formula & space group & case & functional & remark & result \\
\hline
CNNb$_2$ & R$\bar{3}$m, rhombohedral & - & MS2 & - & density of states within about 0.2 eV of the Fermi level 0.300 states/eV per atom; mean Fermi velocity 7.491 10⁵ m/s \\
Cu & Fm-3m & - & BLYP & - & density of states within about 0.2 eV of the Fermi level 0.294 states/eV per atom; mean Fermi velocity 11.45 10⁵ m/s \\
O$_3$SbTi & Pm$\bar{3}$m, cubic & at 4 GPa & PBEsol & - & density of states within about 0.2 eV of the Fermi level 0.428 states/eV per atom \\
Zr6MnTe2 & P-62m & +3% biaxial strain in the (10-10) plane & LDA & - & density of states within about 0.2 eV of the Fermi level 0.830 states/eV per atom; spin polarisation near the Fermi level -11.09 %; largest spin moment on one atom 2.008 μB \\
CHf$_2$N$_2$Ti & Imm2, orthorhombic & - & PBE & - & density of states within about 0.2 eV of the Fermi level 0.323 states/eV per atom \\
Mn$_4$S$_2$SeTe & P$\bar{6}$m2, hexagonal & - & PBE & not the ground state & density of states within about 0.2 eV of the Fermi level 0.755 states/eV per atom; spin polarisation near the Fermi level -0.02 %; largest spin moment on one atom 3.564 μB \\
CdGeIn$_2$O$_6$ & P$\bar{6}$m2, hexagonal & at 5 GPa & PBE & - & density of states within about 0.2 eV of the Fermi level 0.087 states/eV per atom \\
Ce$_2$Sb & I4/mmm, tetragonal & - & PBE & - & density of states within about 0.2 eV of the Fermi level 3.781 states/eV per atom; spin polarisation near the Fermi level 54.77 %; largest spin moment on one atom 0.912 μB \\
NaMoS3 & Pm-3m & - & PBEsol & - & density of states within about 0.2 eV of the Fermi level 0.549 states/eV per atom \\
TaTi3Si4 & Pmm2 & on the lattice of ZrTi3Si4 & PBEsol & - & density of states within about 0.2 eV of the Fermi level 0.637 states/eV per atom \\
WC-type CMo & - & at 12 GPa & PBE & - & density of states within about 0.2 eV of the Fermi level 0.209 states/eV per atom; mean Fermi velocity 5.698 10⁵ m/s; Drude plasma energy (mean over directions) 4.302 eV; Drude plasma energy (in the basal plane) 4.458 eV; Drude plasma energy (along c) 3.972 eV; resistivity times mean free path, ρλ (mean over directions) 16.13 10⁻¹⁶ Ω m² \\
In2AlNAs2 & P3m1 & - & PBE & - & density of states within about 0.2 eV of the Fermi level 0.124 states/eV per atom \\
CdY & Pm$\bar{3}$m, cubic & - & PBEsol & doubtful: the average over energy may be far from the value at the Fermi level itself, and can even change the other way & density of states within about 0.2 eV of the Fermi level 1.140 states/eV per atom \\
CoNi$_2$Si$_6$ & I4/mmm, tetragonal & +2.25% shear strain between [001] and [100] & PBE & - & density of states within about 0.2 eV of the Fermi level 0.173 states/eV per atom; energy relative to the unstrained cell 2.058 meV/atom; shear stress 2.225 GPa \\
CNbSY & R3m, rhombohedral & at 6 GPa & r2SCAN & - & density of states within about 0.2 eV of the Fermi level 0.244 states/eV per atom; mean Fermi velocity 3.428 10⁵ m/s \\
rock-salt VC & Fm-3m & - & rSCAN & - & density of states within about 0.2 eV of the Fermi level 0.543 states/eV per atom; mean Fermi velocity 4.845 10⁵ m/s \\
A7 Sb & - & +2% biaxial strain in the (0001) plane & PBEsol & doubtful & density of states within about 0.2 eV of the Fermi level 0.070 states/eV per atom \\
GaSi & F$\bar{4}$3m, cubic & - & PBE & - & density of states within about 0.2 eV of the Fermi level 0.564 states/eV per atom; mean Fermi velocity 7.822 10⁵ m/s \\
C$_2$Mn$_5$ScSn$_2$ & I4/mmm, tetragonal & +0.75% biaxial strain in the (110) plane & PBE & doubtful & density of states within about 0.2 eV of the Fermi level 0.797 states/eV per atom \\
InAuO & P4/mmm & - & r2SCAN+rVV10 & doubtful: it relaxed to a cell whose proportions differ from the given one's by over 8% & density of states within about 0.2 eV of the Fermi level 0.270 states/eV per atom; mean Fermi velocity 5.785 10⁵ m/s; elastic constant C11 72.20 GPa; elastic constant C12 92.65 GPa; elastic constant C13 95.38 GPa; elastic constant C33 154.6 GPa \\
Zr2Ta3C5 & C2/m & - & PBEsol & - & density of states within about 0.2 eV of the Fermi level 0.295 states/eV per atom \\
CoCu$_2$Ni$_2$ & R3m, rhombohedral & -1% biaxial strain in the (0001) plane & PBE & - & density of states within about 0.2 eV of the Fermi level 0.925 states/eV per atom; spin polarisation near the Fermi level -52.96 %; largest spin moment on one atom 1.595 μB \\
Ba2TiTaO6 & P4/mmm & -3% biaxial strain in the (110) plane, other dimensions held & r2SCAN & - & density of states within about 0.2 eV of the Fermi level 0.203 states/eV per atom \\
MoTaW$_2$ & F$\bar{4}$3m, cubic & - & PBE & - & density of states within about 0.2 eV of the Fermi level 0.411 states/eV per atom; mean Fermi velocity 7.846 10⁵ m/s \\
MnFePtNi & Pmmm & +2.4% uniaxial strain along [100], other dimensions held & PBE & - & density of states within about 0.2 eV of the Fermi level 1.087 states/eV per atom; spin polarisation near the Fermi level -44.55 %; largest spin moment on one atom 3.394 μB; energy relative to the unstrained cell 5.838 meV/atom; uniaxial stress, positive in tension 5.932 GPa \\
TiAl & P-6m2 & - & LDA & - & density of states within about 0.2 eV of the Fermi level 1.190 states/eV per atom; mean Fermi velocity 3.026 10⁵ m/s \\
HfSi & Cmmm, orthorhombic & on the lattice of TiSi & PBEsol & - & density of states within about 0.2 eV of the Fermi level 0.309 states/eV per atom; mean Fermi velocity 7.156 10⁵ m/s \\
As$_3$Ge$_5$ & Pm$\bar{3}$m, cubic & - & LDA+SOC & doubtful & density of states within about 0.2 eV of the Fermi level 0.525 states/eV per atom \\
ordered Zr$_{0.5}$Ti$_{0.5}$Si$_2$ & F222, orthorhombic & +2.25% shear strain between [010] and [100] & AM05 & - & density of states within about 0.2 eV of the Fermi level 0.354 states/eV per atom; energy relative to the unstrained cell 2.618 meV/atom; shear stress 2.443 GPa \\
HfO$_4$W & Cmmm, orthorhombic & - & PBEsol & - & density of states within about 0.2 eV of the Fermi level 0.734 states/eV per atom \\
InGaNSb & Pmm2 & - & r2SCAN & doubtful & density of states within about 0.2 eV of the Fermi level 0.280 states/eV per atom \\
CuOPtSe & R3m, rhombohedral & -1.5% biaxial strain in the (10-10) plane & AM05 & - & density of states within about 0.2 eV of the Fermi level 0.594 states/eV per atom \\